First-principles data

CH3CHCH adsorbed on N-terminated ε-TaN(10-11); rev-vdW-DF2; shortest interfacial C–Ta bond, adsorbate C to surface Ta 2.18 Å; shortest interfacial H–Ta bond, adsorbate H to surface Ta 2.06 Å; longest intra-adsorbate C-H bond length 1.15 Å; d_max(C-C) within the adsorbate 1.53 Å